Calculated properties

CHCCHCC* on Mo(110) by rev-vdW-DF2 (remark: this method missed its lab check) → E_form using CH₄ gas and H₂ gas as references 4.07 eV
interstitial O in a-InGaZnO₄ at a reduced density of 5.24 g/cm³, at a site where it rests at charge 0 as a peroxide ion, with O bonded to Ga at 1.93 Å, Zn at 2.25 Å, In at 2.48 Å, and O bonded to Zn at 2.11 Å, In at 2.15 Å, Zn at 2.38 Å, Fermi level at the conduction band minimum, against ½O2 by DD-PBE0 (remark: a learned potential made the glass; not checked against measurements, and a related check on crystals missed; a single hole may be bound too weakly; one site in one model; a lower form of another sort isn't counted) → defect formation energy, q = -1 -0.59 eV
Ru(acac) adsorbed on Ru(10-15), acac: acetylacetonate by rev-vdW-DF2 (remark: this method missed its lab check) → E_form using solid Ru and CH₄, H₂O and H₂ gases as references 3.43 eV
CH2CHCH adsorbed on Rh(111) precovered with 9.9 O per nm², 1.01 nm² cell by rev-vdW-DF2 (remark: this method missed its lab check on clean surfaces; the layer rearranges into a higher form than its reference, and a lower one may exist; the search may have missed a lower arrangement of the layer) → E_form using CH₄ gas and H₂ gas as references 3.58 eV, adsorption energy relative to that on the clean surface (positive = destabilized) 1.31 eV
SiH adsorbed on Ir(211) by rev-vdW-DF2 (remark: this method missed its lab check) → E_form using SiH₄ gas and H₂ gas as references -2.87 eV